BeZnGe2As4(1 0 0) (I-42m), 11.1 Å thin film | PBEsol | specific surface energy 1.0 J/m^2
Co2CuPtNi3 (P-1) | HSE06 (remark: doubtful: it includes the strain energy of another functional's geometry) | formation energy -0.1 eV per atom
YPd2Si2 (I4/mmm), substitutional platinum on the palladium site (PtPd), with 5.56% platinum | LDA | mean density of states in a window of roughly ±0.4 eV centred on E_F 0.492 states/eV per atom
ScTi2Co3 (P4/mmm), Au substituting for Co (13-fold site), 1 in 12 | r2SCAN | mean density of states in a window of roughly ±0.4 eV centred on E_F 0.538 states/eV per atom | spin polarization ratio near the Fermi energy 48.34 % | net spin magnetic moment per cell 8.95 μ_B | highest spin moment of any atom 1.455 μ_B
La5Bi4Sb (Immm) | r2SCAN | formation energy -1.4 eV per atom
Ca2Ag3Ga4Al (P-4m2), neutral calcium vacancy defect (VCa), supercell of 30 atoms | r2SCAN | avg. 1NN radial relaxation around the defect (+ outward, − inward) -0.003 Å | maximum host-atom displacement Δr_max 0.108 Å
Cd3Hg4STe6 (Cm) | HSE06 | average bond length from Cd to its 4 closest atoms 2.803 Å
Fe4Co3PtNi2(0 1 0) (Amm2), 7.2 Å thin film | PBEsol | magnetic moment 1.8 μB per atom